DFT results

Hg3CdSe4 (space group Pmn21), neutral Se vacancy / r²SCAN+rVV10 / vacancy-induced change in total magnetic moment 0.00 μ_B
MgPtO2(OH)2 (space group P63/m) / r2SCAN / ΔHf -1.37 eV/atom
Y2C2Te (010) (space group #63) / r²SCAN+rVV10 / work function Φ 3.46 eV
MgCd2BeTe4 (space group #82) / HSE06 / calculated VBM–CBM gap 2.48 eV
SrLaIr4 (space group #166) / r2SCAN / bulk modulus B 167 GPa
Ga5V4O16(AsO4)·H2O (space group P1) / r2SCAN / modulus of rigidity 13 GPa / Young's modulus (Y) 29 GPa
CaSiTeO6 (space group #149) / r²SCAN+rVV10 / modulus of rigidity 73 GPa / Young's modulus (Y) 185 GPa
In2AlSb3 (space group #136) / r²SCAN+rVV10 / calculated direct gap Eg^dir 0.79 eV
SrTaF7 (space group #11) / r2SCAN / modulus of rigidity 31 GPa / Young's modulus (Y) 80 GPa
K2BaSiTe4 (space group I-42m) / r²SCAN+rVV10 / cell volume per atom 35.8 Å³ per atom
Mg7SnTe8 (space group F-43m), interstitial H / the study of a defect (r²SCAN, against HSE06's band edges, with one trapped carrier's self-interaction removed) / ΔHf of the defect at EF = E_VBM + Eg/2 in its most favorable growth limit 0.76 eV
Lu4Te5 (space group I4/m), face: (0 0 1) / r2SCAN / weighted surface energy of the Wulff shape 0.41 J m-2 / dominant facet family's share of the equilibrium crystal shape (ECS) area 62 % / ECS flatness 1.23 / elongation of the equilibrium morphology 1 / sphericity Ψ of the equilibrium particle shape 0.80 / formation energy of a 5 nm nanoparticle -1.333 eV/atom
Pt4Ag3Au5 (space group P-3m1) / r2SCAN / modulus of rigidity 32 GPa / Young's modulus (Y) 90 GPa
Ti2CO (space group #123) / r2SCAN / bulk modulus B 258 GPa
BaSc2Te4 (space group #62) / r2SCAN / modulus of rigidity 26 GPa / Young's modulus (Y) 65 GPa
BaLaNi4In4 (40-1) (space group #10), NM calculation / PBEsol / work function Φ 3.67 eV
stillwellite-type BaBAsO5 / HSE06 / calculated direct gap Eg^dir 5.82 eV
Ti3In2C2 (space group #164) / r2SCAN / D_calc 6.27 g/cc / formation energy ΔEcp relative to the most competing phases 24 meV/atom / crystal binding energy relative to isolated atoms 5.61 eV/atom / DOS at the Fermi level 0.39 per eV per atom
Ta4Rh9Pt7 (space group #6) / r2SCAN / ΔHf -0.49 eV/atom
Ac3GeSe2 (010) (space group #71) / r2SCAN / surface energy per unit area 0.59 J m-2
K2HfGeO5 (space group #63) / r²SCAN+rVV10 / bulk modulus B 117 GPa
Sr3Mg2As2Se2 (space group R-3m) / r²SCAN+rVV10 / modulus of rigidity 36 GPa / Young's modulus (Y) 86 GPa
Ca4TiSn3O12 (space group #148), ion: Cu, by: interstitial, directions: 1 / r²SCAN (on a learned potential's structures, which DFT didn't relax again where its forces were small, with any size correction from that potential's own relaxations) / interstitial Cu migration barrier along the lowest-energy path 2.11 eV
BeS2O7 (space group #113) / r²SCAN+rVV10 / calculated VBM–CBM gap 6.61 eV